Calculated properties

Crystal, Symmetry, Case, Theory, Result
SrZn2O3, No. 71, -, DFT-r2SCAN, Frohlich coupling (hole) 4.0; Frohlich coupling (electron) 1.7
TlSbF4, No. 14, -, DFT-r2SCAN, electron Frohlich coupling 6.73; hole Frohlich coupling 10.1; mean longitudinal polar phonon 30 meV
CaIn2S4 (calcium indium sulfide), No. 66, conduction electrons, r2SCAN + SOC, Seebeck coefficient at 900 K (doping 1e+18 per cm³) -694 μV/K; Seebeck coefficient at 900 K (doping 1e+19 per cm³) -495 μV/K; Seebeck coefficient at 900 K (doping 1e+20 per cm³) -299 μV/K; Seebeck coefficient at 900 K (doping 1e+21 per cm³) -112 μV/K
CuAuS4, P2/c, holes, HSE06 + SOC, highest power factor over relaxation time (300 K) 7.5 ×10¹⁰ W/(m K² s); highest power factor over relaxation time (600 K) 27 ×10¹⁰ W/(m K² s); highest power factor over relaxation time (900 K) 49 ×10¹⁰ W/(m K² s)